Simulation summary

Task: estimate the a mean-field microkinetic model on rev-vdW-DF2 (worse than guessing on published processes) result for thermal Ir ALD on Ir(111) with (MeCp)Ir(CHD) as the precursor, CH3CH2I as the first co-reactant and H2 as the second (doses: 10 Pa for 2 s then 100 Pa for 10 s then 100 Pa for 10 s, with 5 s purges, chd: 1,3-cyclohexadiene) (remark: this model missed its lab check; the model has no sink for the precursor's carbon, so any that stays limits growth; no growth of Ir, with solid C favoured; that may be false, as this functional puts deposition too far uphill).
Answer: net per-cycle Ir growth at 200 °C 0.00 atoms/nm² and net per-cycle Ir growth at 300 °C 0.00 atoms/nm²